Computed values

A surface Zn atom (bonded to 4 O; 1.3 Å below the adsorbate-free surface's top heavy atom) beside intact adsorbed HCOOH on hydroxylated wurtzite ZnO(0001), with 5.6 bridging OH per nm² (coverage 0.92 per nm²) was studied in r²SCAN ΔSCF on r²SCAN+rVV10 geometries (remark: the slab has an unscreened polarization field; at best metastable, as a reacted form is lower; a bond of the surface opens), where its Zn 2p3/2 final-state shift vs. the substrate line equals 0.22 eV.